Computed values

| Crystal | Space group | Case | Theory | Result |
|---|---|---|---|---|
| Bi₃InTe₆(112̄0) surface | No. 160 | - | RPBE | adsorption energy of C by RPBE 4.31 eV |
| Na₈Sn₄O₁₁ | No. 1 | - | DFT-r2SCAN | formation energy -1.80 eV/atom |
| TiGe | No. 62 | - | DFT-r2SCAN | volume 16.0 Å³/atom |
| Pb3Bi2S6 | R-3m | - | HSE06 with spin-orbit coupling | excess of the least direct gap over the band gap by HSE06 with spin-orbit coupling 0.00 eV; narrowing of HSE06's band gap by spin-orbit coupling 0.54 eV |
| Al₃O₄(OH) | No. 5 | (100) slab | DFT-r2SCAN | surface energy 1.93 J/m2 |
| SrCu2GeS4 | P3121 | - | DFT-r2SCAN | shear modulus 33 GPa; Young's modulus 85 GPa |
| TiRuO3 | R-3 | - | r2SCAN+U+rVV10 | volume 10.3 Å³/atom |
| K₂AgSbTe₃ | No. 198 | - | DFT-HSE06 | calculated least direct gap 1.91 eV |
| AgS | Pnnm | - | r2SCAN+rVV10 | formation energy 0.02 eV/atom |
| LiAg₂Mg₄In₂AlS₁₀ | No. 5 | - | the study of doping limits (r2SCAN, against HSE06's band edges) | p-type doping limit above the valence-band top 1.07 eV; n-type doping limit below the conduction-band bottom 0.99 eV; lower doping limit 0.99 eV |
| Cs₃KRa₄Bi₄Te₄O₂₄ | No. 111 | - | DFT-PBEsol | density 8.08 g/cm³ |
| Be₆Al₂O₉ | No. 162 | - | DFT-r2SCAN | calculated band gap 7.69 eV |
| Sc9Bi5O5 | P4/n | - | r2SCAN+rVV10 | volume 19.4 Å³/atom |
| PaBO4 | I41/amd | - | DFT-r2SCAN | net magnetic moment 0.00 μB/atom |
| Na2BaO2 | P-3m1 | - | DFT-HSE06 | calculated band gap 4.28 eV |
| Mo₂NiB₄ | No. 71 | - | DFT-r2SCAN | calculated band gap 0.00 eV |